First-principles data

| Crystal | System | Functional | Remark | E<sub>TS</sub> relative to neutral DB + HCl(g) [eV] |
|---|---|---|---|---|
| •Ga≡N3 defect near the interface of SiO<sub>2</sub> on polar-face Al<sub>0.25</sub>Ga<sub>0.75</sub>N | 0.6 Å into the Al0.25Ga0.75N from interface 1, the metal face, (0001), of Al0.25Ga0.75N against SiO2, total charge 0, reaction: Ga• + HCl → Ga-Cl + H | HISS | one path at one site in one model; the released atom ends up bonded, not free; an end point may not be fully relaxed; may include a change elsewhere in the stack; more than one step, with one saddle converged; not checked against measurements | 0.85 |
| trivalent silicon defect bonded to three oxygen atoms near the interface of SiO<sub>2</sub> on the polar faces of 4H-SiC | 4.6 Å into the amorphous SiO2 from interface 1, the Si face, (0001), of 4H-SiC against SiO2, total charge 0, reaction: Si• + HCl → Si-Cl + H | HISS | one path at one site in one model; a higher saddle may be missing; not checked against measurements | 0.60 |
| SiO<sub>2</sub> on pseudomorphic Si<sub>0.75</sub>Ge<sub>0.25</sub>(001) with the in-plane lattice constant of Si | Si dangling bond (backed by two Si and one Ge, a model of the Pb1 centre) near the interface, 1.0 Å into the Si0.75Ge0.25 from interface 1, total charge 0, reaction: Si• + HCl → Si-Cl + H | r2SCAN+rVV10 | one path at one site in one model; a route with other bond changes is lower; not checked against measurements | 1.30 |
| a Si dangling bond (backed by three N) near the interface of Si3N4 on the polar faces of Al0.25Ga0.75N | 1.0 Å into the amorphous Si3N4 from interface 2, the N face, (000-1), of Al0.25Ga0.75N against Si3N4, total charge 0, reaction: among the atoms of Si• + HCl, a step that breaks N-Si and Si-H and forms N-H and Si-Cl | r2SCAN+rVV10 | one path at one site in one model; a more direct path may be much lower; not checked against measurements | 0.79 |